Calculated properties

compound & symmetry & case & method & computed largest energy gap near the Fermi level [eV] & computed gap between the highest occupied and lowest unoccupied levels [eV] \\
\hline
Sr$_{3}$BSbO$_{3}$ & P6$_{3}$/mmc, #194 & antimony-site selenium, 1 out of 6 & r²SCAN & 2.489 & 0.000 \\